PBEsol ΔSCF on r2SCAN+rVV10 geometries predicts that an F atom (bonded to C, and to Hf of the surface) of intact adsorbed hexafluorobutadiene on fluorinated monoclinic HfO2(-111), with 18.3 F per nm² (coverage 0.76 per nm²) (remark: not checked against measurements; the surface is metastable, as it has a lower form) has a F 1s XPS chemical shift with respect to the F atom of gas-phase C4F6 that is bound to C and lies 1.35 Å from its non-hydrogen neighbour of -0.35 eV.